With DFT (r2SCAN), we obtain for InAlP₂ (space group P-4m2) in which Zn replaces 6.25% of the Al atoms (6.8×10²⁰ cm⁻³) (neutral dopants arranged periodically in an ordered alloy, fixed undoped r2SCAN cell, without spin-orbit interaction) (remark: not checked against measurements) an energy difference between the valence band edge and the Fermi level (Ev − EF) of 0.193 eV and an EC − EF of 2.098 eV.